According to DFT-PBEsol, Ba4N2HI in R-3m has a formation energy of -0.89 eV per atom.
At the DFT (LDA) level, LaSr2AgSe4 in P2/m shows a formation energy of -1.60 eV per atom.
According to DFT (LDA), Mo2H in I41/amd has a formation energy of 0.01 eV per atom.
At the DFT-PBEsol level, K2Li2SSe in P4mm shows a formation energy of -1.24 eV per atom.
At the PET-OMAD-S (machine-learned potential) level, lithium aluminum selenide in I-42d shows a formation energy of -1.05 eV per atom.
At the HSE06+D3(BJ) level, LiSeS7 in Cm shows a formation energy of -0.17 eV per atom.
At the DFT-PBEsol level, Bi4Ga4CdSe in R3m shows a formation energy of -0.06 eV per atom.
According to DFT-HSE06, Sn3FeRe2 in Cmmm (remark: doubtful) has a formation energy of 0.20 eV per atom.
At the MACE-MPA-0 (machine-learned potential) level, ordered In0.5Ga2.5Te2 in Cm shows a formation energy of -0.23 eV per atom.
According to DFT-r2SCAN, manganese hexafluorotitanate in Fm-3m has a formation energy of -3.42 eV per atom.
According to DFT (LDA), RhB2 in Pmmn has a formation energy of -0.15 eV per atom.
According to r2SCAN+SOC, HfTi2Au in P4/mmm has a formation energy of -0.26 eV per atom.
According to optB86b-vdW, Pb3Se2Te in P21/m (remark: doubtful: it includes the strain energy of another functional's geometry) has a formation energy of -0.52 eV per atom.
According to MACE-MPA-0 (machine-learned potential), ordered CuGa0.5Al1.5 in P-4m2 has a formation energy of -0.16 eV per atom.
According to r2SCAN+rVV10, PdNi2Si2 in P4/mbm has a formation energy of -0.52 eV per atom.
According to revTPSS, PtPd2Nb in P4/mmm has a formation energy of -0.38 eV per atom.
At the PET-OMat-S (machine-learned potential) level, In4AlN4Sb in R3m shows a formation energy of 0.04 eV per atom.
At the DFT-r2SCAN level, SnSi3Ge4 in R3m shows a formation energy of 0.07 eV per atom.
At the DFT (LDA) level, KSe8 in I-4m2 (remark: doubtful: it includes the strain energy of another functional's geometry) shows a formation energy of -0.01 eV per atom.
According to DFT-r2SCAN, Zn3Au4Sc in P4/mmm has a formation energy of -0.41 eV per atom.
At the DFT (LDA) level, beta-Ta2H in C222 shows a formation energy of -0.24 eV per atom. Measurements on Ta2H (phase not stated) find a formation enthalpy of -32.6 kJ/mol (single crystal, 298 K).
According to PET-OMat-S (machine-learned potential), BiYK2SeS3 in Pm has a formation energy of -1.33 eV per atom.
At the RPA@r2SCAN level, Pd2InAl in P4/mmm shows a formation energy of -0.75 eV per atom.
According to r2SCAN+D3(BJ)-ATM, Rb2Li2CaZnSe4 in C222 has a formation energy of -1.45 eV per atom.